atomic H adsorbed on Si-terminated NiSi2(111) precovered with 7.8 Cl per nm² (1.15 nm² cell) was studied in rev-vdW-DF2, where its shortest bond from adsorbate H to surface Ni equals 1.54 Å and its shortest bond from adsorbate H to surface Si equals 1.76 Å.